protonation of adsorbed acac by HCOOH* to form Hacac* and HCOO* on Mo(110), Hacac: acetylacetone (enol), acac: acetylacetonate | optB88-vdW//rev-vdW-DF2 (remark: the same calculation in rev-vdW-DF2 missed its lab check) | E_act vs. separately adsorbed reactants 0.51 eV
step in which adsorbed NbI₅ and adsorbed SiH₃ react to give adsorbed NbI₄ and adsorbed SiH₃I on Si-terminated NbSi₂(101̄2) | r²SCAN+rVV10//rev-vdW-DF2 (remark: the same calculation in rev-vdW-DF2 missed its lab check; only an estimate, as no saddle converged) | E_act vs. separately adsorbed reactants 0.84 eV